Computed values

Sr5As4 [Cmce] by r²SCAN+rVV10 => bulk modulus B0 44 GPa
Sc3CrC4 [Immm] by r2SCAN => bulk modulus B0 174 GPa
zeta-Mn2N [Pbcn] by r2SCAN => bulk modulus B0 112 GPa
ZrNbCr4 [F-43m] by r2SCAN => bulk modulus B0 216 GPa
La2Ni2Si [Immm] by r2SCAN => bulk modulus B0 71 GPa
Ca5InSn4 [P4/mmm] by r2SCAN => bulk modulus B0 42 GPa
Cu5Ge [C2/m] by r2SCAN => bulk modulus B0 151 GPa
Y3IrAg [Fmmm] by r2SCAN => bulk modulus B0 72 GPa
SrCuAsF [P4/nmm] by r2SCAN => bulk modulus B0 68 GPa
Bi2RuO6 [C2/m] by r2SCAN => bulk modulus B0 114 GPa
ordered Cd0.5Zn0.5S [Pmc21] by r2SCAN => bulk modulus B0 68 GPa
YPtGa4 [Cmcm] by r2SCAN => bulk modulus B0 102 GPa